{"compound": "pyrochlore V₂Y₂O₇", "method": "r²SCAN", "shear modulus [GPa]": 95, "Young's modulus [GPa]": 247}
{"compound": "Sn₇Mn₆Sc", "space_group": "R3m", "method": "r²SCAN", "density [g/cm³]": 7.13, "energy above competing phases [meV/atom]": 89, "cohesive energy [eV/atom]": 3.36, "states at Fermi level [per eV per atom]": 0.62}
{"compound": "ThP₂O₇", "space_group": "Cmcm", "method": "r²SCAN", "net magnetic moment [μB/atom]": 0.00}
{"compound": "ScAsO₃", "space_group": "Pnma", "method": "r²SCAN", "formation energy [eV/atom]": -2.49}
{"compound": "BeCu₂SiTe₄", "space_group": "I-4", "method": "DD-RSH-CAM with spin-orbit coupling", "calculated excess of the least direct gap over the band gap by DD-RSH-CAM [eV]": 0.39}
{"compound": "PtRb₂S", "space_group": "Cmcm", "method": "HSE", "net magnetic moment [μB/atom]": 0.00}
{"compound": "V₇TiAg₇GdO₈F₃₂", "space_group": "P1", "method": "r²SCAN", "bulk modulus [GPa]": 34}
{"compound": "FeHf29N40", "space_group": "C2/m", "method": "r²SCAN", "density [g/cm³]": 10.56, "energy above competing phases [meV/atom]": 34, "cohesive energy [eV/atom]": 7.22}
{"compound": "CuGe₆Te₇(12-32) surface", "space_group": "R3", "method": "r2SCAN+rVV10", "surface energy [J/m2]": 0.39}
{"compound": "CsIrS₂O₈", "space_group": "C2/m", "method": "HSE", "formation energy [eV/atom]": -1.38}
{"compound": "CdF₂·H₂O", "space_group": "P2₁", "method": "HSE", "calculated band gap [eV]": 5.83}
{"compound": "hexagonal Laves phase Be₂Mo(11-22) surface", "method": "r²SCAN", "surface energy [J/m2]": 3.30}
{"compound": "MgCaSi", "space_group": "Pnma", "method": "GGA-PBEsol", "shear modulus [GPa]": 42, "Young's modulus [GPa]": 99}
{"compound": "Be₃Ba₄SiO₆N₂", "space_group": "Pmna", "method": "HSE", "calculated band gap [eV]": 4.26}
{"compound": "Zn₃Mg₇Cs₁₀As₁₀", "space_group": "C222", "method": "r²SCAN", "formation energy [eV/atom]": -0.75}
{"compound": "Ca₂LiGe₃", "space_group": "Fmmm", "method": "GGA-PBEsol", "net magnetic moment [μB/atom]": 0.00}
{"compound": "Ta₂O₅", "space_group": "C2/m", "expt.": "Ta2O5 (phase not stated): shear modulus 58 GPa (effective C44 of textured sputtered film, surface acoustic waves), Young's modulus 140 GPa (deposited film)", "method": "r²SCAN", "shear modulus [GPa]": 68, "Young's modulus [GPa]": 171}
{"compound": "CmHf₁₆V(CN₂)₉N₁₈", "space_group": "P3", "method": "r²SCAN", "density [g/cm³]": 7.98, "energy above competing phases [meV/atom]": 14, "cohesive energy [eV/atom]": 6.82}
{"compound": "OsCa₁₅O₁₆", "space_group": "Im-3m", "method": "r²SCAN", "calculated band gap [eV]": 2.50}
{"compound": "W₃₁N₄₈", "space_group": "P-31m", "system": "hydrogen in an interstitial position (Hᵢ)", "method": "BEEF-vdW", "binding energy of one added H atom [eV]": 1.92, "volume that one added H atom takes up [Å³]": 0.2, "change of the cell's net moment with one H atom added [μB]": 0.00}
{"compound": "Ba24AgN8F23", "space_group": "Cm", "method": "r2SCANh", "volume [Å³/atom]": 23.0}
{"compound": "Ir₈Ta₅Ti₃Li₃Si₈", "space_group": "Pmm2", "method": "r²SCAN", "shear modulus [GPa]": 98, "Young's modulus [GPa]": 254}
{"compound": "SrY2PO2N3", "space_group": "Fmm2", "method": "HSE", "calculated least direct gap [eV]": 3.03, "calculated band gap with spin-orbit coupling [eV]": 2.79}
{"compound": "Bi₈ZnNi₇Mg₈", "space_group": "F-43m", "method": "r2SCAN+rVV10", "bulk modulus [GPa]": 76}
{"compound": "LaPt3Au2", "space_group": "R3m", "method": "r²SCAN", "calculated band gap [eV]": 0.00}
{"compound": "gadolinium orthoferrite (FeGdO₃)", "method": "r²SCAN", "shear modulus [GPa]": 85, "Young's modulus [GPa]": 221}
{"compound": "Ra2P2S6", "space_group": "P21/c", "method": "r²SCAN", "volume [Å³/atom]": 27.4}
{"compound": "Ti4GaGe", "space_group": "Pmma", "method": "r²SCAN", "volume [Å³/atom]": 15.8}
{"compound": "BaNaHO", "space_group": "F-43m", "method": "r2SCAN+rVV10", "shear modulus [GPa]": 11, "Young's modulus [GPa]": 28}
{"compound": "rhombohedral BS", "system": "scheme: MBD-FI, parts: layers", "method": "HSE06+TS", "exfoliation energy in HSE06+TS [meV/Å²]": 22.7}
{"compound": "Rb4Hf3Te8", "space_group": "R-3m", "method": "r2SCAN+rVV10", "formation energy [eV/atom]": -1.05}
{"compound": "Ta8N13", "space_group": "Amm2", "method": "r²SCAN", "shear modulus [GPa]": 78, "Young's modulus [GPa]": 211}